DFT results

When CsRbLi2Se2 in P4mm is calculated with PET-OMat-S (machine-learned potential), the polycrystalline shear modulus in the Voigt-Reuss-Hill approximation is 11.50 GPa, the polycrystalline Young's modulus (Hill) is 28.41 GPa, the elastic stiffness coefficient c<sub>11</sub> is 37.55 GPa, the elastic stiffness coefficient c<sub>12</sub> is 11.27 GPa, the elastic stiffness coefficient c<sub>13</sub> is 11.85 GPa and the elastic stiffness coefficient c<sub>33</sub> is 21.60 GPa.
We ran SevenNet-l3i5 (machine-learned potential) on PdMgO<sub>3</sub> in P6<sub>3</sub>22, hexagonal and found that its polycrystalline shear modulus in the Voigt-Reuss-Hill approximation is 45.01 GPa, its polycrystalline Young's modulus (Hill) is 117.6 GPa, its elastic stiffness coefficient c<sub>11</sub> is 149.4 GPa, its elastic stiffness coefficient c<sub>12</sub> is 70.13 GPa, its elastic stiffness coefficient c<sub>13</sub> is 45.60 GPa and its elastic stiffness coefficient c<sub>33</sub> is 320.7 GPa.